With r²SCAN, we obtain for tetragonal niobium ruthenium carbide NbRu5C4 (space group P4/mmm) a formation energy of 0.7 eV per atom.
With LDA, we obtain for trigonal In2PAs (space group P3m1) a shear modulus (Hill average) of 30.59 GPa, a Young's modulus (Hill average) of 79.43 GPa, an elastic constant C11 of 110.6 GPa, an elastic constant C12 of 49.25 GPa, an elastic constant C13 of 35.96 GPa and an elastic constant C33 of 127.8 GPa.
Calculations on orthorhombic barium zirconium titanium oxide Ba3ZrTi2O9 (space group Cmmm) (at 6 GPa) with WC yield a volume of 13 Å³ per atom.
With LDA, we obtain for rhombohedral magnesium zinc oxide Mg4Zn3O7 (space group R-3m) a computed smallest direct gap of 2.431 eV.